formula & symmetry & case & theory & remark & result \\
\hline
RbTeF$_{6}$ & - & (11-20) film, thickness ≈ 8 Å, indices referred to the ordered cell & SOGGA & - & vacuum work function 6.8 eV \\
Mg$_{3}$HfIn$_{4}$ & C2/m & lead dopant on a magnesium site (Pb$_{Mg}$) (next to 4 Hf and 8 In), site fraction 1/12 & GGA-PBEsol & - & ΔE$_{sub}$ 0.6 eV \\
ordered NbWS$_{2.5}$Se$_{1.5}$ & P1 & antimony dopant on a selenium site (Sb$_{Se}$) (site 3 of 3), site fraction 1/6 & rVV10 & - & ΔE$_{sub}$ 2.0 eV \\
MnGeSe$_{4}$ & P2/m & sheet, 2 ML & HSE & - & computed energy gap 0.0 eV \\
α-Ti & P63/mmc & Ga substituting for Ti, 3.12% Ga & HSE & - & density of states N(E) averaged over approximately E$_{F}$ ± 0.4 eV 0.673 states/eV per atom \\
Nb2W & I4/mmm & (001) surface, 19.4 Å film & SG4 & - & vacuum work function 3.8 eV \\
ZrSnTe$_{3}$S & - & sheet & MACE-MPA-0 (machine-learned potential) & doubtful: the cell and its end members may not have kept one structure & ΔE$_{mix}$ vs. isostructural 2D ZrSnTe$_{4}$ and 2D ZrSnS$_{4}$ -36.88 meV/atom \\
SnTaVS$_{6}$ & Cm & sheet, 2 ML & r2SCAN+D3(BJ) & - & spin polarization near the Fermi level 90.78 %; largest single-site spin moment (m$_{max}$) 1.674 Bohr magnetons \\
KGaTe2 & I-42d & - & MVS & - & computed energy gap 2.5 eV \\
BaPdAs & P$\bar{6}$m2 & - & TM & - & density of states N(E) averaged over approximately E$_{F}$ ± 0.2 eV 0.604 states/eV per atom; mean Fermi speed 4.605 10⁵ m/s \\
SrZn$_{2}$Al$_{5}$(010) surface & Immm & 14.6-Å-thick slab & r2SCAN+D4 & - & computed energy gap 0.0 eV \\
BaZnCr$_{2}$O$_{8}$ & R$\bar{3}$ & neutral zinc vacancy (V$_{Zn}$), 48-atom cell, chemical potentials of the pure elements & r²SCAN & - & defect formation energy 7.6 eV \\